First-principles data

According to HISS, Sn on In's site near the interface of amorphous HfO2 on amorphous In3GaZn2O8 (4.0 Å into the amorphous In3GaZn2O8 from interface 2, at a site bonded to 5 O, Fermi level at the VBM of amorphous In3GaZn2O8, against grey Sn and tetragonal In) (remark: one site in one model; a hybrid's energy for a metal is a doubtful reference; not checked against measurements) has a formation energy for a defect charge of +1 of -2.51 eV.